We ran r2SCAN on AlNi4Zr (F-43m, cubic) and found that its real relative permittivity (n² − k²) at 633 nm is -3.1 and its imaginary permittivity ε″ at 633 nm is 17. When MgIr2In4 (R-3m) is calculated with r2SCAN, the real relative permittivity (n² − k²) at 633 nm is -8.4 and the imaginary permittivity ε″ at 633 nm is 17. When Zn4AuCa2Ge3 (P-4m2, tetragonal) is calculated with r2SCAN, the real relative permittivity (n² − k²) at 633 nm is 6.2 and the imaginary permittivity ε″ at 633 nm is 16. We ran r²SCAN+rVV10 on WNb2Se6 (C2/m, monoclinic) and found that its real relative permittivity (n² − k²) at 633 nm is 10 and its imaginary permittivity ε″ at 633 nm is 12. We ran r2SCAN on Y4NSeS2 (P2/m, monoclinic) and found that its real relative permittivity (n² − k²) at 633 nm is -3.4 and its imaginary permittivity ε″ at 633 nm is 7.3. When Sn2NbHf3C2 (P3m1, trigonal) is calculated with r2SCAN, the real relative permittivity (n² − k²) at 633 nm is 2.6 and the imaginary permittivity ε″ at 633 nm is 16. We ran r2SCAN on ZnIr2Si (P4/mmm, tetragonal) and found that its real relative permittivity (n² − k²) at 633 nm is 1.7 and its imaginary permittivity ε″ at 633 nm is 13. When ZrSc2C2 (R-3m, rhombohedral) is calculated with r2SCAN, the real relative permittivity (n² − k²) at 633 nm is 5.3 and the imaginary permittivity ε″ at 633 nm is 7.6. When GaZnMgY (F-43m, cubic) is calculated with r2SCAN, the real relative permittivity (n² − k²) at 633 nm is 7.2 and the imaginary permittivity ε″ at 633 nm is 25. When Ru5Ti4Zr (P4/mmm, tetragonal) is calculated with r2SCAN, the real relative permittivity (n² − k²) at 633 nm is 21 and the imaginary permittivity ε″ at 633 nm is 36. When Ti4AsN2 (Cmcm, orthorhombic) is calculated with r2SCAN, the real relative permittivity (n² − k²) at 633 nm is -4.0 and the imaginary permittivity ε″ at 633 nm is 22. We ran r2SCAN on Mg5Sn2Si2 (Cmce) and found that its real relative permittivity (n² − k²) at 633 nm is -2.4 and its imaginary permittivity ε″ at 633 nm is 32. We ran r2SCAN on Mg14AlBi (Amm2) and found that its real relative permittivity (n² − k²) at 633 nm is -31 and its imaginary permittivity ε″ at 633 nm is 14. We ran r2SCAN on AuSr2Ge3 (Fmmm, orthorhombic) and found that its real relative permittivity (n² − k²) at 633 nm is 11 and its imaginary permittivity ε″ at 633 nm is 16. We ran r2SCAN on In2MgBa4 (R-3m, rhombohedral) and found that its real relative permittivity (n² − k²) at 633 nm is 3.2 and its imaginary permittivity ε″ at 633 nm is 15. We ran r2SCAN on Al8RhSc2 (P4/mmm, tetragonal) and found that its real relative permittivity (n² − k²) at 633 nm is 4.6 and its imaginary permittivity ε″ at 633 nm is 26.